First-principles data

| formula | symmetry | theory | result |
|---|---|---|---|
| Cs2Tl2CaCl6 | C2/m | r2SCAN+rVV10 | field gradient Vzz (Cs) -5.77 ×10²¹ V/m²; field gradient's asymmetry (Cs) 0.94; quadrupole coupling size (Cs) 0.478 MHz; highest NQR line (Cs) 0.093 MHz; field gradient Vzz (Tl) 7.85 ×10²¹ V/m²; field gradient's asymmetry (Tl) 0.16 |
| HgTcO4Cl | C2/m | r2SCAN+rVV10 | mean electron effective mass 3.50 electron masses |